[r2SCAN+rVV10] C4H16B10 in C2/c: nearest-neighbour bond length d(C–H) = 1.08 Å, nearest-neighbour bond length d(H–B) = 1.19 Å, nearest-neighbour bond length d(C–B) = 1.57 Å
[r²SCAN] BaCuAl₂ in R-3m: nearest-neighbour bond length d(Cu–Al) = 2.53 Å, nearest-neighbour bond length d(Ba–Al) = 3.58 Å